Computed values

non-crystalline In-Zn oxide of metal composition In:Zn = 1:5, Zn atom (bonded to 4 O; 3.48 Å from the defect) at an O vacancy (charge +2; the missing O was bonded to 1 In and 3 Zn; nearest metals Zn at 2.2 Å, In at 2.3 Å, Zn at 2.3 Å, Zn at 2.5 Å and Zn at 3.3 Å)
functional: LAK on r²SCAN geometries
remark: such values missed their lab check; a learned potential made the glass; the sign means little, as η is near 1
quadrupole coupling C_Q of ⁶⁷Zn: 11.2 MHz